First-principles data

The Br$_\text{O}$ defect (next to 1 Ti) in layered perovskite Sr$_{2}$TiO$_{4}$ (1 out of 20) was studied in r2SCAN (remark: doubtful), where its total magnetic moment per cell equals 0.111 Bohr magnetons and its largest single-site spin moment (m$_{max}$) equals 0.018 Bohr magnetons.
Within PBEsol+SOC, Se substituting for Li in ferroelectric LiTaO3 (space group R3c) (1 in 8) is found to have a total magnetic moment per cell of 0.991 Bohr magnetons, a largest single-site spin moment (m$_{max}$) of 0.404 Bohr magnetons and a largest orbital moment magnitude on any atom of 0.302 Bohr magnetons.
The neutral Va$_\text{Sr}$ defect in SrHgO$_{2}$ (space group R$\bar{3}$m, no. 166) (28 atoms per supercell) was studied in PBEsol+D3(BJ), where its total magnetic moment per cell equals 2 Bohr magnetons and its largest single-site spin moment (m$_{max}$) equals 0.197 Bohr magnetons.
The neutral Va$_\text{Ta}$ defect in 6H hexagonal perovskite Ba$_{3}$SrTa$_{2}$O$_{9}$ (30 atoms per supercell) was studied in MS1 (remark: doubtful: the cell, or its vacuum, may be too small for this result), where its total magnetic moment per cell equals 1.001 Bohr magnetons and its largest single-site spin moment (m$_{max}$) equals 0.290 Bohr magnetons.
Within r2SCAN+rVV10, the neutral Va$_\text{As}$ defect (site 5 of 7) in In$_{3}$Al$_{4}$As$_{7}$ (space group Cm, no. 8) (42 atoms per supercell) (remark: doubtful: the moment doesn't fit the electron count, so bands are partly filled on this k-mesh) is found to have a total magnetic moment per cell of 0.875 Bohr magnetons and a largest single-site spin moment (m$_{max}$) of 0.095 Bohr magnetons.
Within r2SCAN+D3(BJ), the Ge$_\text{N}$ defect in C$_{2}$NH$_{8}$Br (space group P2$_{1}$/m, no. 11) (1 out of 4) is found to have a total magnetic moment per cell of 1 Bohr magnetons and a largest single-site spin moment (m$_{max}$) of 0.182 Bohr magnetons.
The Ag$_\text{Si}$ defect in pyrite-type SiN$_{2}$ (1 out of 16) was studied in r2SCAN, where its total magnetic moment per cell equals 1 Bohr magnetons and its largest single-site spin moment (m$_{max}$) equals 0.333 Bohr magnetons.
Within PBEsol+SOC, the neutral Va$_\text{Rb}$ defect (7-fold site) in RbMnO$_{2}$ (space group P$\bar{1}$, no. 2) (24 atoms per supercell) (remark: not the ground state) is found to have a total magnetic moment per cell of 23 Bohr magnetons, a largest single-site spin moment (m$_{max}$) of 3.541 Bohr magnetons and a largest orbital moment magnitude on any atom of 0.021 Bohr magnetons.
Sr substituting for Ca in Ca2CoTeO6 (space group P21/c) (1 in 8) was studied in optPBE-vdW, where its total magnetic moment per cell equals 12 Bohr magnetons and its largest single-site spin moment (m$_{max}$) equals 2.557 Bohr magnetons.
Within r2SCAN, the neutral Va$_\text{As}$ defect (site 1 of 2) in B$_{4}$PAs$_{2}$Sb (space group R3m, no. 160) (32 atoms per supercell) is found to have a total magnetic moment per cell of 1 Bohr magnetons.
Within optPBE-vdW, the neutral Cu$_\text{i}$ defect in Rb$_{2}$CuF$_{5}$ (space group P4/mmm, no. 123) (32 atoms per supercell) is found to have a total magnetic moment per cell of 1 Bohr magnetons and a largest single-site spin moment (m$_{max}$) of 0.906 Bohr magnetons.
The Cd$_\text{B}$ defect in CuBC$_{4}$N$_{4}$ (space group P$\bar{4}$3m, no. 215) (1 out of 4) was studied in r2SCAN, where its total magnetic moment per cell equals 1 Bohr magnetons and its largest single-site spin moment (m$_{max}$) equals 0.214 Bohr magnetons.
The neutral Li$_\text{i}$ defect in Rb$_{2}$ZnGe (space group Cmcm, no. 63) (32 atoms per supercell) was studied in N12 (remark: doubtful), where its total magnetic moment per cell equals 0.249 Bohr magnetons and its largest single-site spin moment (m$_{max}$) equals 0.012 Bohr magnetons.
Within PBEsol+SOC, the Ag$_\text{Mg}$ defect in MgCe$_{2}$Cu$_{2}$ (space group P4/mbm, no. 127) (1 out of 6) (remark: doubtful) is found to have a total magnetic moment per cell of 2.257 Bohr magnetons, a largest single-site spin moment (m$_{max}$) of 0.182 Bohr magnetons and a largest orbital moment magnitude on any atom of 0.141 Bohr magnetons.
The Bi$_\text{Sn}$ defect in suredaite (PbSnS$_{3}$) (1 out of 8) was studied in LDA (remark: doubtful), where its total magnetic moment per cell equals 0.095 Bohr magnetons and its largest single-site spin moment (m$_{max}$) equals 0.004 Bohr magnetons.
The Pd$_\text{Ta}$ defect in wolframite-type GaTaO$_{4}$ (space group P2/c, no. 13) (1 out of 4) was studied in r2SCAN+D3(BJ), where its total magnetic moment per cell equals 1 Bohr magnetons and its largest single-site spin moment (m$_{max}$) equals 0.259 Bohr magnetons.
The P$_\text{Te}$ defect in WMo$_{3}$Se$_{6}$Te$_{2}$ (space group P$\bar{6}$m2, no. 187) (1 out of 6) was studied in r2SCAN+D3(BJ) (remark: doubtful: the moment doesn't fit the electron count, so bands are partly filled on this k-mesh), where its total magnetic moment per cell equals 0.873 Bohr magnetons and its largest single-site spin moment (m$_{max}$) equals 0.131 Bohr magnetons.
Within LDA, the Sn$_\text{P}$ defect (site 3 of 5) in In$_{6}$Al$_{2}$P$_{5}$As$_{3}$ (space group P1, no. 1) (1 out of 10) (remark: doubtful) is found to have a total magnetic moment per cell of 0.187 Bohr magnetons and a largest single-site spin moment (m$_{max}$) of 0.053 Bohr magnetons.
The neutral Ni$_\text{Ge}$ defect in NiIn$_{2}$GeO$_{6}$ (space group R3, no. 146) (40 atoms per supercell) was studied in PBEsol, where its total magnetic moment per cell equals 8 Bohr magnetons and its largest single-site spin moment (m$_{max}$) equals 1.563 Bohr magnetons.
V substituting for Si (site 1 of 2) in B3Si (space group Imma) (1 in 8) was studied in N12, where its total magnetic moment per cell equals 1 Bohr magnetons and its largest single-site spin moment (m$_{max}$) equals 0.726 Bohr magnetons.
The neutral Va$_\text{Ni}$ defect in hexagonal AgNiO$_{2}$ (space group P6$_{3}$/mmc, no. 194) (32 atoms per supercell) was studied in r2SCAN+rVV10, where its total magnetic moment per cell equals 4.019 Bohr magnetons.
A neutral P vacancy (next to 3 Al and 1 In) in In4Al3P2As5 (space group P1) (28-atom cell) was studied in PBEsol (remark: doubtful), where its total magnetic moment per cell equals 0.105 Bohr magnetons and its largest single-site spin moment (m$_{max}$) equals 0.011 Bohr magnetons.
Zn substituting for Co in Co2FeAl (space group Fm-3m) (1 in 16) was studied in HSE06 (remark: doubtful), where its total magnetic moment per cell equals 43 Bohr magnetons.
Within HSE12s, the Cs$_\text{Ba}$ defect (8-fold site) in Ba$_{3}$Mn$_{2}$S$_{6}$ (space group Fmmm, no. 69) (1 out of 9) is found to have a total magnetic moment per cell of 23.82 Bohr magnetons and a largest single-site spin moment (m$_{max}$) of 4.093 Bohr magnetons.